Computed values

Calculations on one triplet O2 molecule in glassy Si2N2O (most stable site in a single supercell, center 2.62 Å from the nearest unperturbed host atom, shortest guest–host distance d(O–O) = 2.67 Å) with r2SCAN on r2SCAN+rVV10 geometries (remark: not checked against measurements; a learned potential made the glass; the search can miss sites where the gas takes an electron or reacts) yield an incorporation energy relative to the isolated gas species (negative if bound) of 0.28 eV.
With r2SCAN-D4/SMD//B3LYP-D4, we obtain for the aqueous cleavage of the Si-O bond of Si(OSiH3)2(OH)-OSiH3 (a cluster model of SiO2) by water (helped by H2PO4⁻) (3 further explicit waters, etchant at 1 mol/L, associative path) (remark: this method missed its lab check) a Gibbs free energy barrier at 25 °C (largest rise from the reactants or any preceding minimum) of 58.5 kJ mol⁻¹ and a log10 of the pseudo-first-order Eyring rate constant per bond in s⁻¹ at 25 °C and 1 mol/L etchant of 2.6.
Calculations on a neutral In atom interacting with a neutral Au atom in vacuum (lowest electronic state identified) with scalar-relativistic r2SCAN yield an E_HOMO at R = 0.4 Å of -5.80 eV, an E_HOMO at R = 0.45 Å of -5.97 eV, an E_HOMO at R = 0.5 Å of -5.60 eV, an E_HOMO at R = 0.6 Å of -2.07 eV, an E_HOMO at R = 0.7 Å of -3.42 eV and an E_HOMO at R = 0.8 Å of -4.50 eV.
Calculations on a Ru-for-C substitution in WC (space group P-6m2) (chemical potentials bounded by the elemental phases or spontaneous vacancy formation, competing compounds not considered) with RPBE on r2SCAN geometries (remark: not checked against measurements) yield a solution energy of Ru under W-rich conditions, relative to bulk Ru of 7.15 eV and a solution energy of Ru under C-rich conditions, relative to bulk Ru of 7.56 eV.
With r2SCAN+rVV10, we obtain for the reaction MoOCl4 → MoOCl3* + Cl* (opening one of the surface's Si-O bonds) on amorphous SiO2 slab bearing 4.1 surface Si-CH3 groups per nm² (supercell area of 1.45 nm²) (remark: one patch of a glass that a learned potential made; the slab may have a lower form) a q_B(reacting Si, TS) from Bader charge analysis of 3.28 e, a q_B(reacting O, TS) from Bader charge analysis of -1.35 e, a q_B(reacting Mo, TS) from Bader charge analysis of 2.53 e and a q_B(reacting Cl, TS) from Bader charge analysis of -0.74 e.
Calculations on the etch step (*Ge)2(*GeCl)GeCl + NH3(g) → (*Ge)2(*GeCl)Ge(NH2) + HCl(g) (NH3 replacing Cl) on (100) germanium with a 2×1 dimer reconstruction and every dimer atom singly Cl-terminated (in-plane cell area of 1.28 nm²) with HSE06-D3(BJ)//r2SCAN+rVV10 (remark: not checked against measurements) yield a pre-reaction adsorption energy (negative = favorable) of -0.39 eV, a relative energy of the separated products (separated reactants = 0) of 0.63 eV, a reaction energy ΔE_r (free reactants to adsorbed products, desorption excluded) of 0.38 eV and a desorption energy E_des of the volatile product of 0.25 eV.
Calculations on an interstitial B atom in zinc-blende SiGe (space group F-43m) (atomically ordered alloy, net magnetization 0 μB/cell (q = +1), 1 μB/cell (q = 0), metastable structure at q = 0) with r2SCAN + one-dimensional multiphonon theory with HSE06 coupling (remark: one charge is never the lowest (negative U); the carrier changes its orbital on the way; other routes probably dominate; such values missed their lab check badly, and real capture can be far faster) yield a direct multiphonon-emission cross section for valence-band hole capture at 300 K, q = 0 of 1.5e-19 cm².
Calculations on an ordered monolayer of the thiol C6HF5S (R-SH → RS* + ½ H2, R = pentafluorophenyl) on clean Cu(111) single-crystal surface (Γ = 2.6 molecules nm⁻², 1/cell) with r2SCAN+rVV10 on rev-vdW-DF2 geometries (remark: not checked against measurements; without the metal adatoms that real thiolates bind) yield an energy of reaction per attached molecule starting from the unfunctionalised substrate and the gas (negative if downhill) of -1.69 eV.
Calculations on the gas-phase reaction SnCl3(NEt2) → SnHCl3 + EtN=CHMe with CCSD(T)//PBE0-D3(BJ) (remark: not checked against measurements) yield a reaction enthalpy ΔH_r at T = 298 K of 87.2 kJ mol⁻¹.
With rev-vdW-DF2//r2SCAN+rVV10, we obtain for the reaction HF(g) → F(surface) + 1/2 H2(g) on initially clean diamond(100)-(2×1) with symmetric dimers after adsorption of 2.0 F atoms per nm² (cell area 1.01 nm²) (remark: r2SCAN+rVV10 missed its lab check on metals; r2SCAN+rVV10's magnetism here may be an artefact) a mean energy of reaction for building up this coverage from zero of -1.06 eV.
Calculations on the band of the antisymmetric C-H stretch of CH3 bonded to Si (6 modes per cell) at the reacting site after the step Si-H* + SiMe3(NMe2) → Si-SiMe3* + HNMe2 on Si(111), with one H on each top Si atom (1.2 nm² cell) with rev-vdW-DF2 (remark: not checked against measurements; the product may have lower forms) yield an I_IR per cell (E ⊥ surface) of 16 km/mol.
With ωB97M-V/C-PCM//B3LYP-D4 with no outer waters and a literature proton hydration energy, we obtain for the aqueous equilibrium [WO2F(OH)2(H2O)]⁻ ⇌ [WO3F(OH)]²⁻ + H2O + H⁺ (remark: the same calculation in ωB97M-V/SMD missed its lab check) a pKa (25 °C) of 13.4.
With DFT-r2SCAN, we obtain for polar orthorhombic (Pca21) HfO2 with Te on 6.25% of the cation sites (zero stress, single Hf30Te2O64 SQS, homogeneous polarization switching via Pbcm, O ions crossing the cation planes) (remark: the same calculation in r2SCAN+rVV10 missed its lab check; real films switch at far lower fields) a forward intrinsic coercive field (maximum-slope estimate from the switching path) of 20.0 MV/cm and a backward intrinsic coercive field (maximum-slope estimate from the switching path) of 20.0 MV/cm.
Calculations on gaseous MeSO3H (name: methanesulfonic acid) with ωB97M-V//ωB97X-D3(BJ) yield a contribution of oxygen 2p atomic orbitals to the molecular orbital holding the excess electron in the dissociated anion of 62 %, a contribution of sulfur 3p atomic orbitals to the molecular orbital holding the excess electron in the dissociated anion of 16 %, a contribution of sulfur 3s atomic orbitals to the molecular orbital holding the excess electron in the dissociated anion of 12 %, an excess-electron MO character beyond the occupied free-atom AO shells in the dissociated anion of 6 % and a spatial extent (rms radius) of the excess-electron orbital in the fragmented anion of 1.6 Å.
With DFT-r2SCAN, we obtain for an O atom (bonded to 2 Ga and 2 Zn at 1.87 to 2.01 Å) in amorphous Ga-Zn-O with Ga:Zn = 1:2 (pristine, quenched model 2) (remark: such values missed their lab check; a learned potential made the glass) a ¹⁷O quadrupolar coupling constant C_Q of 2.44 MHz and an asymmetry parameter η of the electric field gradient tensor of 0.47.
Calculations on polar orthorhombic (Pca21) Hf0.5Zr0.5O2 with Ti on 9.38% of the cation sites (stress-free, one Zr15Hf14Ti3O64 SQS, homogeneous ferroelectric reversal along the tetragonal-mediated path) with r2SCAN+rVV10 (remark: this method missed its lab check; real films switch at far lower fields) yield a forward intrinsic coercive field (maximum-slope estimate from the switching path) of 9.4 MV/cm and a backward intrinsic coercive field (maximum-slope estimate from the switching path) of 14.4 MV/cm.
With CCSD(T)//PBE0-D3(BJ), we obtain for the gas-phase reaction cyclo[CH2CH2CH2CH2CH2] → cyclo[CH2CH2CH2CHCH] + H2 (remark: not checked against measurements) a reaction enthalpy Δ_rH at T = 298 K of 111.6 kJ mol⁻¹.
Calculations on a complex of the O vacancy and an In-for-Hf substitution in m-HfO2 (charge 0, spin 1/2, on the O site with 3 Hf at a mean 2.08 Å, about C1 symmetry, nucleus: Hf with 6 O at 2.03 to 2.16 Å, 3.86 Å from the atom with the most spin) with r2SCAN on HSE06 geometries (remark: this charge is never the stable one) yield a ∫(ρ↑ − ρ↓) dV over the atom's Voronoi cell of 0.119 electrons.
Calculations on the gas-phase reaction Pt(MeCp)(CH3)3 → Pt(MeCp)(CH3)2 + CH3 with ωB97M(2)//PBE0-D3(BJ) (remark: not checked against measurements) yield a reaction enthalpy Δ_rH at T = 298 K of 231.4 kJ mol⁻¹.
Calculations on a surface Ti atom (bonded to 5 O, and to O of the adsorbate; 0.7 Å below the adsorbate-free surface's top heavy atom) beside intact adsorbed HCOOH on bare TiO2 anatase (101) surface (coverage 0.86 × 10¹⁴ cm⁻²) with HSE06 ΔSCF on r2SCAN+rVV10 geometries (remark: its calibration, in a metal, may not carry over; less sure for a transition metal in a compound) yield a Ti 2p3/2 core ionization energy (relative to the vacuum level of the surface with no adsorbate, calibrated using one experimental peak) of 463.83 eV.
Calculations on aqueous-phase Si-N cleavage by HF + HCl in Si(OH)3-N(SiH3)2 (SiN cluster model) (3 additional explicit water molecules, 1 M preassociated etchant, associative pathway) with ωB97M-V/SMD//B3LYP-D4 (remark: this method missed its lab check; ωB97M-V's Si-N barriers are far below those from measured etch rates) yield an electronic part (gas phase) of the Gibbs activation barrier at 25 °C of -60.3 kJ mol⁻¹, a contribution of implicit solvation to the free energy of activation at 25 °C of 37.2 kJ mol⁻¹, a zero-point energy contribution to the Gibbs free energy of activation at 25 °C of 15.2 kJ mol⁻¹, a thermal contribution to the activation enthalpy (excluding zero-point energy) at 25 °C of -2.0 kJ mol⁻¹ and a -TΔS term in the Gibbs free energy barrier at 25 °C of 59.8 kJ mol⁻¹.
With CCSD(T)//ωB97X-D3(BJ), we obtain for gaseous AlCl2(NH2) (name: amidodichloroaluminium) (remark: not checked against measurements) an IP_ad of 9.94 eV, an adiabatic electron affinity of 0.61 eV and a vertical detachment energy of the anion of 1.99 eV.
With rev-vdW-DF2, we obtain for adsorbed Ni(CH3CH(CH2)NC(CH3)NCH(CH3)CH3) on NiAl(110) with mixed Al/Ni termination a longest intra-adsorbate C-N bond length of 1.49 Å and a Ni–N bond length in the adsorbate of 1.88 Å.
Calculations on Ni4HfP2 (space group P42/mnm) (DFT-r2SCAN optimised crystal structure) with LAK + Boltzmann transport with a constant relaxation time (remark: the same calculation in r2SCAN missed its lab check on Hall coefficients for a constant mean free path) yield a weak-field ordinary Hall coefficient at 295 K with the magnetic field along the a axis of 1.12 ×10⁻¹⁰ m³/C, a 295 K low-field ordinary Hall coefficient (B along c, electrons negative, holes positive) of 2.67 ×10⁻¹⁰ m³/C and an ordinary ⟨R_H⟩ (295 K, B → 0, orientation average) of 1.64 ×10⁻¹⁰ m³/C.
Calculations on A15 IrV3 (space group Pm-3n) (DFT-r2SCAN optimised crystal structure) with r2SCAN + Boltzmann transport with a constant mean free path (remark: this method missed its lab check; the mean Hall coefficient's sign depends on the scattering that is assumed; the bands' parts of the mean Hall coefficient nearly cancel, so unequal scattering could change even its sign) yield a low-field Hall coefficient R_0 at T = 295 K of -0.657 ×10⁻¹⁰ m³/C.
Calculations on tetragonal (P42/nmc) ZrO2 with Ga on 6.25% of the cation sites and compensating vacancies on 1.56% of the O sites (clamped to the polar phase's (111) plane at -1% biaxial strain, in its own lowest orientation, one quasi-random Zr30Ga2O63 cell) with DFT-PBEsol (remark: not checked against measurements) yield a shortest lattice parameter of the pseudocubic cell of 5.050 Å, a median of the three pseudocubic lattice parameters of 5.058 Å and a longest pseudocubic lattice constant of 5.182 Å.
Calculations on Ru(cyclo[CH2CHCHCHCHCH])(cymene) adsorbed on Ru(10-11) (cymene: p-cymene) with optB88-vdW//rev-vdW-DF2 (remark: the same calculation in rev-vdW-DF2 missed its lab check) yield a formation energy, ΔE_form, using solid Ru, CH4 gas and H2 gas as references of 11.33 eV.
With rev-vdW-DF2, we obtain for the reaction MoOCl* → MoCl* + O* on Mo(110) (remark: this method missed its lab check) an intrinsic activation energy of the surface step, from the adsorbed reactant of 0.50 eV.
With DFT-r2SCAN, we obtain for an O atom (bonded to 1 Ga and 3 Zn at 1.87 to 2.18 Å) in amorphous In-Ga-Zn-O (In:Ga:Zn = 1:1:2) (pristine, quenched model 4) (remark: such values missed their lab check; a learned potential made the glass; the sign means little, as η is near 1) a ¹⁷O quadrupolar coupling constant C_Q of 3.58 MHz and an asymmetry parameter η of the electric field gradient tensor of 1.
With HSE06 on r2SCAN+rVV10 geometries, we obtain for a free-standing (0001) film of 4 cation layers cut from wurtzite (P63mc) AlN (2×2 cell, with 3 × (OH⁻ added on the positive face and H⁺ added on the negative face) per 33 Å² cell) (remark: not checked against measurements; sensitive to the arrangement of H; the k-mesh can miss a band edge) an electron affinity E_vac − E_C (bulk E_C, surface with positive bound polarization charge) of 0.54 eV and an electron affinity from the bulk CBM at the negative polar surface of -0.67 eV.
Calculations on gaseous SiH3OCH(CH2N(CH3)2)(CH3) (10 Pa in 100 Pa N2) with unimolecular rate theory on CCSD(T)//PBE0-D3(BJ) (remark: the same calculation in ωB97M-V missed its lab check on main-group rates; faster routes may be missing) yield a log10 of an upper bound on the total one-step unimolecular decomposition rate in s⁻¹ at 100 °C of -23.4, a log10 of an upper bound on the total one-step unimolecular decomposition rate in s⁻¹ at 200 °C of -15.2, a log10 of an upper bound on the total one-step unimolecular decomposition rate in s⁻¹ at 300 °C of -9.0, a log10 of an upper bound on the total one-step unimolecular decomposition rate in s⁻¹ at 400 °C of -4.4 and a temperature at which the maximum estimate of the total one-step unimolecular dissociation rate reaches 0.01 s⁻¹ of 470 °C.
With RPBE-D3//r2SCAN+rVV10, we obtain for SiMe4 adsorbed on β-Si3N4(0001) with 6.0 F and 6.0 NH per nm² (coverage 0.67 per nm², intact) (remark: not checked against measurements) an energy of adsorption, negative when adsorption is favorable of -0.37 eV.